First-principles data

1. Ga8Se5S3 (P3m1), neutral Se vacancy (site 2 of 5), 48-atom cell, from the pure elements: HSE06+D3(BJ) (remark: doubtful: it includes the strain energy of another functional's geometry) energy of formation 3.2 eV
2. magnesium selenite (Pnma, no. 62): PBEsol ΔE_f -1.7 eV atom⁻¹; vs lab value: MgSeO3 (phase not stated): formation enthalpy -900.34 kJ/mol (298.15 K, solution calorimetry)
3. KRbAsOF5 (Imm2): HSE06 bulk modulus B_0 19 GPa
4. bismuth oxytelluride (I4/mmm, no. 139), In replacing Bi (In_Bi), 1 in 10: PBEsol near-Fermi-level density of states (DOS, window half-width ≈ 0.4 eV) 0.086 states/eV per atom
5. reidite (zirconium silicate) (I41/a, no. 88), Mg replacing Zr (Mg_Zr), 1 in 8: SCAN+rVV10 (remark: doubtful: it includes the strain energy of another functional's geometry) substitution energy E_sub 8.2 eV
6. intermetallic NbRuCu (I4mm, no. 107): r2SCAN+D3(BJ)-ATM V/N 14 A^3/atom
7. Li9BiSb2 (Immm), (001) surface, 13.9 Å film: HSE06 surface formation energy 0.6 J m-2
8. intermetallic ScHf2Pt2 (P4/mbm, no. 127), neutral Pt vacancy (V_Pt), 30-atom cell, from the pure elements: r²SCAN energy of formation 3.6 eV
9. RaSr2F6 (I4/mmm), (100) surface, 6.3 Å film: PBEsol surface formation energy 0.5 J m-2
10. intermetallic Ta5W2 (R-3m, no. 166), (0001) surface, 13.0 Å film: r2SCAN+rVV10 near-Fermi-level density of states (DOS, window half-width ≈ 0.2 eV) 1.111 states/eV per atom
11. copper germanium telluride (P1, no. 1), neutral Ge vacancy (V_Ge) (site 1 of 4), 24-atom cell, from the pure elements: PBEsol energy of formation 0.8 eV
12. intermetallic Ag6Al (R-3, no. 148): EAM (force field) G_H 29.97 GPa, Young's modulus E in the Hill approximation 81.67 GPa, elastic stiffness constant C11 149.7 GPa, elastic stiffness constant C12 78.76 GPa, elastic stiffness constant C13 69.15 GPa, elastic stiffness constant C33 158.7 GPa
13. L12 TaRh3, (111) surface, 17.8 Å film: PBEsol computed band gap E_g 0.0 eV
14. intermetallic MgTiTa (P4/nmm, no. 129): MACE-MPA-0 (machine-learned potential) elastic stiffness constant C44 55.75 GPa, Hill-averaged Poisson ratio 0.329
15. Cs2KNaAu2As2 (Pm, no. 6): AM05 (remark: doubtful: it includes the strain energy of another functional's geometry) mixing energy relative to K3NaAu2As2 and Cs3NaAu2As2 in the Pm structure 14.55 meV per atom
16. intermetallic Pt5Cu4 (I4/mmm, no. 139), (100) surface, 16.1 Å film: PBEsol surface formation energy 1.9 J m-2
17. L21 TaCo2Al: r²SCAN ΔE_f -0.5 eV atom⁻¹
18. V3FeGaSe8 (R3m), neutral Fe-on-V antisite, 26-atom cell, from the pure elements: r²SCAN (remark: doubtful: the cells may differ in a second way, such as a distortion that only some of them made, so their differences needn't come from the stated change) energy of formation 1.6 eV
19. scandium monotelluride (P63/mmc, no. 194), Se replacing Te (Se_Te) (site 2 of 2), 1 in 16: LDA near-Fermi-level density of states (DOS, window half-width ≈ 0.4 eV) 0.601 states/eV per atom
20. GeS2 (P21/c): rVV10 CBM effective mass 0.64 m₀
21. Ba3NiGe2O8 (P-3m1), F substituting for O (5-fold site), 1 in 16: vdW-DF-cx total spin moment per cell 3 μB, largest on-site spin moment 1.342 μB
22. La5CoSn (P4/mmm), neutral Co-on-Sn antisite, 28-atom cell, from the pure elements: HSE06 (remark: doubtful: it includes the strain energy of another functional's geometry) energy of formation 4.0 eV
23. intermetallic Hf2MnIr (P4/mmm, no. 123), (110) surface, 4.5 Å film: PBEsol near-Fermi-level density of states (DOS, window half-width ≈ 0.2 eV) 0.938 states/eV per atom, spin polarization ratio near the Fermi energy -28.64 %, largest on-site spin moment 2.219 μB
24. LiScC2O6 (R-3), neutral C vacancy, 30-atom cell: PBEsol total spin moment per cell 2 μB, largest on-site spin moment 0.627 μB